Simulation summary

Ba2B12H12 (space group Fm-3) | DFT (r2SCAN) | mean Bader basin volume (Ba): 28.7 Å³ | mean Bader basin volume (B): 6.6 Å³ | mean Bader basin volume (H): 12.2 Å³
intermetallic Ca2In5Ga (space group I4/mmm) | DFT (r2SCAN) | reflectance (450 nm): 83 % | reflectance (550 nm): 83 % | reflectance (633 nm): 84 % | reflectance (650 nm): 84 %
gold tin phosphide (AuSnP2) (space group C2/m) | DFT (r2SCAN) | mean Bader charge (Au): -0.44 e | mean Bader charge (Sn): 0.71 e | mean Bader charge (P): -0.13 e
FrAlPo2 (space group C2/c) | hybrid DFT (HSE06) | calculated least direct gap: 2.22 eV | calculated band gap with spin-orbit coupling: 1.64 eV | calculated least direct gap with spin-orbit coupling: 1.64 eV